Compound & System & Method & Remark & Result \\
\hline
N substituting for O in a stack of amorphous Al2O3 sandwiched between Mo(110) electrodes, with 6.2 nm⁻² of excess O & distance to the outermost electrode plane 9.0 Å, interface 1, in am-Al2O3, coordination 3 Al, sheet density 8.9×10¹³ cm⁻² & LAK & one site in one model; a lone defect's would differ; not checked against measurements & formation energy with the electron reservoir at the electrode Fermi level and N2 and O2 molecules as the atomic reservoirs 3.96 eV \\
Cl on O's site in a stack of monoclinic ZrO2(010) between TiN(001) electrodes with 5.5 more O per nm² & 10.4 Å from the electrode's outer plane at interface 1, in the monoclinic ZrO2, at a site bonded to 3 Zr, 9.2×10¹³ per cm² & LAK & one site in one model; not checked against measurements & formation energy with the electron reservoir at the electrode Fermi level and Cl2 and O2 molecules as the atomic reservoirs 4.67 eV \\
F_O substitutional defect in an Ru(0001)/amorphous HfO2/Ru(0001) metal-insulator-metal stack & 3.0 Å from the electrode's outer plane at interface 1, in the amorphous HfO2, at a site bonded to 3 Hf + 1 Ru, 10.5×10¹³ per cm² & r²SCAN & one site in one model; the defect moves or rebonds away from this site; includes another atom's leaving its site; includes a wider rearrangement of the stack; not checked against measurements & formation energy with the electron reservoir at the electrode Fermi level and F2 and O2 molecules as the atomic reservoirs -0.52 eV \\
O vacancy in a sandwich of monoclinic HfO2(010) between TiN(001) electrodes & 3-fold Hf-coordinated site in m-HfO2, 9.9 Å from the electrode's outermost plane at interface 2, 9.4×10¹³ cm⁻² & r²SCAN & one site in one model; not checked against measurements & formation energy with the electron reservoir at the electrode Fermi level and O2 molecules as the atomic reservoir 6.80 eV; scavenging energy to move this site's O into the electrode (negative if favourable), on an inner site of the electrode's N, which is pushed towards the interface or into it 6.89 eV; oxygen scavenging energy of this site, with the O filling an existing N vacancy of the electrode (negative = favorable) 2.23 eV; ΔE for O transfer from this site to the nearest interface (negative = exothermic) 0.92 eV \\
an O vacancy in a stack of amorphous HfO2 between Pt(111) electrodes & 3.7 Å from the electrode's outer plane at interface 2, in the amorphous HfO2, at a site bonded to 4 Hf, 9.9×10¹³ per cm² & HSE06 & one site in one model; includes another atom's leaving its site; includes a wider rearrangement of the stack; run without spin; not checked against measurements & formation energy with the electron reservoir at the electrode Fermi level and O2 molecules as the atomic reservoir 2.11 eV; O scavenging energy, site to electrode interstitial (negative if favorable) 3.07 eV; ΔE for O transfer from this site to the nearest interface (negative = exothermic) 0.91 eV \\
V_O defect in a stack of a-Al2O3 sandwiched between W(110) electrodes & interface #2, 1.3 Å from the electrode's outermost atomic layer, first shell of 1 Al and 3 W, 8.8×10¹³/cm² & HSE06 & one site in one model; not checked against measurements & formation energy with the electron reservoir at the electrode Fermi level and O2 molecules as the atomic reservoir 4.23 eV; O scavenging energy, site to electrode interstitial (negative if favorable) 4.94 eV; ΔE for O transfer from this site to the nearest interface (negative = exothermic) 0.16 eV \\
V_O in a TiN(001)-electrode stack of amorphous Al2O3 & interface #2, 2.0 Å from the electrode's outermost atomic layer, first shell of 2 Al and 1 Ti, 8.6×10¹³/cm² & HSE06 & one site in one model; not checked against measurements & formation energy with the electron reservoir at the electrode Fermi level and O2 molecules as the atomic reservoir 5.77 eV; scavenging energy to move this site's O into the electrode (negative if favourable), on an inner site of the electrode's N, which is pushed towards the interface or into it 6.63 eV; oxygen scavenging energy of this site, with the O filling an existing N vacancy of the electrode (negative = favorable) 1.75 eV; ΔE for O transfer from this site to the nearest interface (negative = exothermic) 1.52 eV \\
O vacancy in TaC(001)/m-HfO2(001)/TaC(001) & interface #2, 2.1 Å from the electrode's outermost atomic layer, first shell of 2 Hf and 1 Ta, 7.5×10¹³/cm² & LAK & one site in one model; includes another atom's leaving its site; not checked against measurements & formation energy with the electron reservoir at the electrode Fermi level and O2 molecules as the atomic reservoir 4.94 eV; O scavenging energy, site to electrode interstitial (negative if favorable) 6.62 eV; oxygen scavenging energy of this site, with the O filling an existing C vacancy of the electrode (negative = favorable) 2.28 eV; ΔE for O transfer from this site to the nearest interface (negative = exothermic) -0.04 eV \\
interstitial O in a metal/insulator/metal stack of amorphous SiO2 between Mo(110) electrodes, with 1.8 more O per nm² & interface #2, 1.4 Å from the electrode's outermost atomic layer, 8.9×10¹³/cm² & LAK & one site in one model; includes a wider rearrangement of the stack; not checked against measurements & formation energy with the electron reservoir at the electrode Fermi level and O2 molecules as the atomic reservoir -4.24 eV \\
V_O in TiN(001)/a-Ta2O5/TiN(001) with 5.2 additional O/nm² & interface #2, 1.9 Å from the electrode's outermost atomic layer, first shell of 1 Ta and 1 Ti, 8.6×10¹³/cm² & HSE06 & one site in one model; only metastable here; not checked against measurements & formation energy with the electron reservoir at the electrode Fermi level and O2 molecules as the atomic reservoir 2.90 eV; scavenging energy to move this site's O into the electrode (negative if favourable), on an inner site of the electrode's N, which is pushed towards the interface or into it 3.13 eV; oxygen scavenging energy of this site, with the O filling an existing N vacancy of the electrode (negative = favorable) -1.37 eV; ΔE for O transfer from this site to the nearest interface (negative = exothermic) 0.16 eV \\
substitutional F on the O site in the W(001)/orthorhombic Hf0.5Zr0.5O2/W(001) stack & interface #1, 2.1 Å from the electrode's outermost atomic layer, first shell of 2 Hf and 1 W, 7.5×10¹³/cm² & LAK & one site in one model; not checked against measurements & formation energy with the electron reservoir at the electrode Fermi level and F2 and O2 molecules as the atomic reservoirs 0.46 eV \\
N on O's site in a stack of monoclinic HfO2(010) between W(110) electrodes with 5.6 more O per nm² & 1.7 Å from the electrode's outer plane at interface 1, at a site bonded to 2 Hf + 2 W, 9.4×10¹³ per cm² & PBEsol & one site in one model; not checked against measurements & formation energy with the electron reservoir at the electrode Fermi level and N2 and O2 molecules as the atomic reservoirs 2.31 eV \\
an O vacancy in a stack of amorphous SiO2 between TaN(001) electrodes with 4.0 more O per nm² & 2.0 Å from the electrode's outer plane at interface 2, at a site bonded to 1 Si + 1 Ta, 8.0×10¹³ per cm² & HSE06 & one site in one model; not checked against measurements & formation energy with the electron reservoir at the electrode Fermi level and O2 molecules as the atomic reservoir 5.46 eV; ΔE for O transfer from this site to the nearest interface (negative = exothermic) 2.16 eV \\
O vacancy in Ti3AlC(001)/m-HfO2(001)/Ti3AlC(001) & 3-fold Hf-coordinated site in m-HfO2, 7.5 Å from the electrode's outermost plane at interface 2, 7.5×10¹³ cm⁻² & r²SCAN & one site in one model; not checked against measurements & formation energy with the electron reservoir at the electrode Fermi level and O2 molecules as the atomic reservoir 6.83 eV; O scavenging energy, site to electrode interstitial (negative if favorable) 2.66 eV; oxygen scavenging energy of this site, with the O filling an existing C vacancy of the electrode (negative = favorable) 1.20 eV; ΔE for O transfer from this site to the nearest interface (negative = exothermic) 1.43 eV \\
V_O in TaN(001)/a-HfO2/TaN(001) with 4.8 additional O/nm² & distance to the outermost electrode plane 3.8 Å, interface 2, in am-HfO2, coordination 3 Hf, sheet density 8.0×10¹³ cm⁻² & LAK & one site in one model; includes a wider rearrangement of the stack; not checked against measurements & formation energy with the electron reservoir at the electrode Fermi level and O2 molecules as the atomic reservoir 5.00 eV; oxygen scavenging energy of this site, with the O filling an existing N vacancy of the electrode (negative = favorable) 3.37 eV; ΔE for O transfer from this site to the nearest interface (negative = exothermic) 2.11 eV \\
orthorhombic Hf0.5Zr0.5O2 MIM capacitor with (111)-oriented TiN electrodes, 5.6 added O atoms per nm² and one Hf replaced by Mg & z = 3.0 Å from the electrode's outer plane, interface 1, 7 O coordination, 6.3×10¹³ cm⁻² & HSE06 & one site in one model; run without spin; a hybrid's energy for a metal is a doubtful reference; not checked against measurements & formation energy at the electrode's Fermi level (against hcp Mg and hcp Hf) -0.50 eV \\
oxygen vacancy in an O-rich Mo(110)/m-HfO2(010)/Mo(110) stack (5.6 additional O per nm²) & 3-fold Hf-coordinated site in m-HfO2, 9.8 Å from the electrode's outermost plane at interface 1, 9.4×10¹³ cm⁻² & r²SCAN & one site in one model; not checked against measurements & formation energy with the electron reservoir at the electrode Fermi level and O2 molecules as the atomic reservoir 6.85 eV; O scavenging energy, site to electrode interstitial (negative if favorable) 6.00 eV; ΔE for O transfer from this site to the nearest interface (negative = exothermic) 2.95 eV \\
F on O's site in a stack of amorphous HfO2 and amorphous SiO2 between TiN(001) electrodes with 1.7 more O per nm² & 2.1 Å from the electrode's outer plane at interface 2 (with the amorphous SiO2), at a site bonded to 1 Si + 1 Ti, 8.6×10¹³ per cm² & LAK & one site in one model; not checked against measurements & formation energy with the electron reservoir at the electrode Fermi level and F2 and O2 molecules as the atomic reservoirs -0.09 eV \\
interstitial O in a metal/insulator/metal stack of amorphous SiO2 between W(110) electrodes, with 1.8 more O per nm² & interface #2, 2.0 Å from the electrode's outermost atomic layer, 8.8×10¹³/cm² & PBEsol & one site in one model; not checked against measurements & formation energy with the electron reservoir at the electrode Fermi level and O2 molecules as the atomic reservoir -3.87 eV \\